Calculated properties

r²SCAN run on Sc3P2Te [P63/mmc, #194] finished: bulk elastic modulus = 91 GPa